First-principles data

According to r²SCAN+rVV10, Ca3In4Sn (Cmcm) has a shear elastic modulus of 23 GPa and a Young's modulus of elasticity of 59 GPa.
According to HSE06, with r²SCAN's spin-orbit correction, OsSbS (P21/c) has a theoretical photodiode band gap of 1.86 eV.
At the r²SCAN+rVV10 level, ZnBiO3 (R3) shows an incompressibility of 137 GPa.
According to DFT-HSE06, AgCuHgGeTe4 (I-4) has a magnetic moment of 0.00 μ_B/atom.
At the Boltzmann equation in PET-OMat, on a structure that the potential relaxed and DFT didn't level, CuAgO2 (C2/m) (temperature: 300) shows a κC/(κP + κC) at 300 K (phonon BTE, ML potential) of 0.48 %, a 4ph share of the total scattering rate of heat-carrying phonons at 300 K (phonon BTE with an ML potential) of 15.8 %, a phonon mean-free-path at a normalised accumulated thermal conductivity of 0.5 at 300 K (Peierls–Boltzmann equation, ML interatomic potential) of 32.1 nm, a phonon thermal conductivity along a at 300 K from the BTE with MLIP force constants of 2.04 W/m-K, a bb component of the lattice thermal conductivity tensor at 300 K (BTE with MLIP force constants) of 44.14 W/m-K and a lattice thermal conductivity along [001] at 300 K obtained by solving the BTE with MLIP force constants of 17.01 W/m-K.
At the r²SCAN+U level, MnNi18O20 (I4/mmm) shows a phonon mean free path at 50% cumulative lattice thermal conductivity at 300 K (BTE, r2SCAN+U) of 175.0 nm and a four-phonon contribution to the total scattering rate of heat-carrying phonons at 300 K (BTE, r2SCAN+U) of 4.0 %.
According to DFT-r2SCAN, CuLaSi (P63/mmc) has a theoretical bandgap of 0.00 eV.
According to DFT-r2SCAN, AgBaSeF (P4/nmm) has an incompressibility of 53 GPa.
According to DFT-r2SCAN, Ba5Bi2O2 (Ima2) has a r2SCAN electronic dielectric constant of 7.50.
At the G₀W₀@r²SCAN (with r²SCAN's spin-orbit coupling added) level, LiLaC2N4 (P21/m) shows a theoretical spin-orbit-corrected G0W0 minimum direct gap of 5.28 eV and a theoretical difference between the direct and fundamental band gaps (G0W0+SOC) of 0.21 eV.
At the DFT-r2SCAN level, HfSiSe (hafnium silicon selenide) (P4/nmm) shows a middle principal plasma frequency normalised by the highest of 1, an α_sol (flat surface) of 56 %, a visible light transmission (VLT) at 200 nm film thickness of 0.00 %, a −ε1/ε2 at 555 nm of 0.00, an optical reflectivity at a wavelength of 555 nm of 34 % and a reflectance contrast between polarisations at 555 nm of 4 points.
At the HSE06+D3 level, BiAl2As (I-42d) shows a theoretical direct gap Eg^dir of 1.49 eV, a ρ_calc of 5.42 g/cm^3 and a formation energy ΔEcp relative to the most competing phases of 64 meV per atom.
At the DFT-HSE06 level, ilmenite-type lithium metaarsenate (R-3) shows a theoretical direct gap Eg^dir of 6.23 eV, a ρ_calc of 4.53 g/cm^3 and a formation energy ΔEcp relative to the most competing phases of -23 meV per atom. In experiments on LiAsO3 (C2/c), the density is 3.66 g/cm³ (single crystal, pycnometry).
At the HSE06 with independent particles, at long wavelengths level, RbSm2CuS4 (Cmcm) (wavelength: 225) shows a n(0) (HSE06, IPA) of 2.32 and a long-wavelength birefringence in the independent-particle approximation with HSE06 bands of 0.101.
At the Boltzmann equation in r²SCAN level, CrSbO4 (chromium antimonate) (I41md) (remark: without scattering by spins) shows a ratio of maximum to minimum directional lattice thermal conductivity at 300 K from the Boltzmann transport equation with the r2SCAN functional of 1.27, a worst-direction phonon thermal conductivity kph at 300 K (Boltzmann transport, r2SCAN) of 35.36 W/m-K and an isotropic average of the lattice thermal conductivity at 300 K at the r2SCAN level of 38.58 W/m-K.
At the DD-RSH-CAM level, V3O7(OH) (P21/m) shows a theoretical bandgap of 4.69 eV.